Computed values

Calculations on a (100) slab of Cu<sub>2</sub>BeBr<sub>4</sub> (space group I-42m, #121) (8.4 Å thick film) with sX-LDA yield an ionization potential (IP) of 7.68 eV.